We ran MACE-MPA-0 (machine-learned potential) on Gd2CoAl4Pb2 (space group I4/mmm) and found that its cell volume per atom is 21.4 Å3/atom.
We ran r2SCAN+D3(BJ) on OsKOCl4 (space group C2/m) (-1.6% [010] uniaxial strain) (remark: doubtful: the k-mesh, or the interpolation on it, may be too coarse) and found that its total magnetic moment per atom is 0.14 μB per atom.
We ran DFT-LDA on CuPt7 (space group Fm-3m) (-1% [111] uniaxial strain) and found that its density of states N(E) averaged over approximately EF ± 0.2 eV is 1.213 states/eV per atom.
When Sc4PbAsTe2 (space group P2/m) is calculated with GGA-PBEsol, the lowest zone-center optical phonon frequency (negative if imaginary) is 64.97 cm⁻¹.
When Sn7S5Se2 (space group R-3m) is calculated with TM (remark: doubtful: it includes the strain energy of another functional's geometry), the heat of formation is -0.48 eV/atom.
When C23H11F5Se2S2 (space group P-1) is calculated with HSE06+D3(BJ), the lowest zone-center optical phonon frequency (negative if imaginary) is 32.26 cm⁻¹.
We ran r2SCAN+D3(BJ) on VTiHfSe6 (space group Cm) (-3% [010] uniaxial strain) and found that its cell volume per atom is 22.1 Å3/atom.
When HfBa2OS3 (space group Immm) is calculated with vdW-DF-cx, the heat of formation is -2.62 eV/atom.
When In3Cd2ZnV (space group C2/m) is calculated with HSE06 hybrid DFT, the density of states N(E) averaged over approximately EF ± 0.2 eV is 0.290 states/eV per atom.
We ran r2SCAN meta-GGA on SnSSe (space group P63mc) and found that its computed lowest direct bandgap is 1.369 eV.
We ran r2SCAN meta-GGA on BiRu2O6 (space group P-31m) and found that its cell volume per atom is 12.6 Å3/atom.
When Cs2H2Te (space group C2/c) (+2% biaxial strain in the (010) plane) is calculated with r2SCAN meta-GGA, the cell volume per atom is 36.1 Å3/atom.
When Mg3MnN2O (space group P4/mmm) is calculated with rVV10, the cell volume per atom is 11.1 Å3/atom.
Experiment gives BaTiO3 (P4mm) a formation enthalpy of -1659.8 kJ/mol (298 K). We ran GGA-PBEsol on cubic barium titanate and found that its heat of formation is -3.22 eV/atom.
When TaLaMg2O6 (space group R-3) is calculated with r2SCAN+rVV10, the cell volume per atom is 12.8 Å3/atom.
Experimentally, S (Fddd) has a Young's modulus of 19.4 GPa. Experimentally, S (orthorhombic, Fddd) has a shear modulus of 5.3 GPa (single crystal, 298 K, isotropic average). We ran r2SCAN+D3(BJ) on sulfur (space group I4/mmm) and found that its density of states N(E) averaged over approximately EF ± 0.2 eV is 0.314 states/eV per atom, its Fermi velocity averaged over the Fermi surface is 9.167 10⁵ m/s, its shear modulus (VRH average) is 12.62 GPa, its E_VRH is 32.69 GPa, its elastic modulus C11 is 101.3 GPa and its elastic modulus C12 is -0.91 GPa.